DFT results

- monoclinic ZrO2 (space group P2_1/c), Ca_Zr–H_i center, in its lowest form at each charge: HSE06 (remark: the pair may not be bound; it may have changed its form; not checked against measurements) formation enthalpy change of the defect in charge state -3 with -2% equibiaxial strain in the (001) plane, Fermi energy at the valence-band edge 519 meV
- zircon-type HfSiO4, F_O–Si_Hf center, in its lowest form at each charge: HSE06 (remark: the supercell may bias an open shell's anisotropy; it may have changed its form; not checked against measurements) change in defect formation energy at -2% biaxial strain in the (001) plane for charge state 0 -172 meV